Calculated properties

We ran r2SCAN+rVV10 on cubic Na3SbSe4 [I-43m, #217] and found that its magnetic moment per atom is 0.00 μ_B/atom.